DFT results

Mg3Zn5S7Se [P3m1] | B1WC | calculated widest gap in the density of states around E_F 2.818 eV | calculated highest occupied to lowest unoccupied eigenvalue gap 2.818 eV
GeIr2LaP [P4/nmm, No. 129], (1 0 0) surface, 6.2 Å film | PET-OMat-S (machine-learned potential) | surface energy 1.00 J m⁻²
AlCo3NbNi3 [Amm2, No. 38], Ga atom occupying an Al lattice site (Ga_Al), 1 in 4 | r2SCAN meta-GGA | near-Fermi-level density of states (DOS, window half-width ≈ 0.4 eV) 0.714 states/eV per atom | spin polarization around the Fermi energy -43.34 % | net spin magnetic moment per cell 15.41 μ_B | largest local spin magnetic moment μ_spin 1.464 μ_B
AuLa2Mg4Ni [Amm2, No. 38], (1 1 0) surface, 9.7 Å film | r2SCAN meta-GGA | calculated band gap E_g 0.00 eV
HfTe8TiZr2 [P2/m, No. 10], Sb atom occupying a Te lattice site (Sb_Te) (next to 1 Ti and 2 Zr), 1 in 16 | optB88-vdW | near-Fermi-level density of states (DOS, window half-width ≈ 0.4 eV) 0.361 states/eV per atom
CdPb2S3 [Imm2, No. 44], (1 0 0) surface, 10.6 Å film | rev-vdW-DF2 | calculated band gap E_g 0.27 eV
Ge2Pd2Sr [I4/mmm, No. 139], (1 0 0) surface, 6.6 Å film | r2SCAN+rVV10 | near-Fermi-level density of states (DOS, window half-width ≈ 0.2 eV) 0.502 states/eV per atom
stannite-type Cu2HgSnTe4, In atom occupying a Cu lattice site (In_Cu), 1 in 8 | PET-OMat-S+D3(BJ) (machine-learned potential) | ΔE_sub 0.24 eV
Cu8Al, (100) film, about 8 Å thick ({110} on the underlying cubic axes), with Co for the outermost Cu | HSE06 hybrid DFT (remark: doubtful) | work function φ 4.07 eV
CrB-type BTa, (1 0 0) surface, 8.2 Å film | r2SCAN meta-GGA | surface energy 4.34 J m⁻²
CdC4N2H4Cl2 [C2/m], Br substituting for Cl, 1 in 4 | GW (G₀W₀@r2SCAN) | calculated widest gap in the density of states around E_F 5.168 eV | calculated highest occupied to lowest unoccupied eigenvalue gap 5.168 eV
O6PbRu2Zr [R3, No. 146] | DFT-LDA | near-Fermi-level density of states (DOS, window half-width ≈ 0.4 eV) 0.667 states/eV per atom | spin polarization around the Fermi energy -15.64 % | largest local spin magnetic moment μ_spin 0.455 μ_B
KNaS [P4/nmm, No. 129], neutral vacancy on the K sublattice (V_K), 24-atom cell | DFT (PBEsol) | net spin magnetic moment per cell 1 μ_B | largest local spin magnetic moment μ_spin 0.121 μ_B
AsCu2NiS4 [I-42m, No. 121], (1 0 0) surface, 5.2 Å film | HSE06 hybrid DFT | near-Fermi-level density of states (DOS, window half-width ≈ 0.2 eV) 0.167 states/eV per atom
CoPt3Se8 [R-3m, No. 166], nanosheet, 1 layer | rVV10 | energy of cleavage 0.55 J m⁻²
GaRh3Sc2 [P-3m1, No. 164], (10-10) surface, 3.8 Å film | vdW-DF2 | work function φ 3.75 eV
SrV2O6 [C2/m], (010) surface, 3.6 Å film | r2SCAN meta-GGA | ionization potential (IP) 7.22 eV
MoTa3W3 [R3m, No. 160], neutral vacancy on the Mo sublattice (V_Mo), 28-atom cell | HSE06 hybrid DFT | near-Fermi-level density of states (DOS, window half-width ≈ 0.4 eV) 0.625 states/eV per atom
ordered Cd0.5Hg0.5S [Pmc2_1, No. 26] | PBEsol+D3(BJ) | calculated minimum direct energy gap 0.226 eV
Cu4Pd3 [R-3, No. 148], Zn atom occupying a Cu lattice site (Zn_Cu) (next to 8 Cu), 1 in 16 | GAM | ΔE_sub -0.58 eV
Mo3N4Ti5 [Pmm2, No. 25], W atom occupying a Mo lattice site (W_Mo) (site 1 of 3), 1 in 6 | DFT (PBEsol) | ΔE_sub 0.30 eV
Ba2Ga3Pt4Sb [C222, No. 21], Zn atom occupying a Pt lattice site (Zn_Pt) (site 1 of 3), 1 in 12 | r2SCAN+SOC (remark: doubtful: it includes the strain energy of another functional's geometry) | ΔE_sub 1.09 eV
Al2GaInSe6 [Cm, No. 8] | DFT-LDA (remark: doubtful: it includes the strain energy of another functional's geometry) | ΔE_mix vs. Cmc21 InAlSe3 and Cmc21 GaAlSe3 3.068 meV atom⁻¹
Ge3Hf3Ti2Zr [Amm2, No. 38] | rVV10 | near-Fermi-level density of states (DOS, window half-width ≈ 0.4 eV) 0.653 states/eV per atom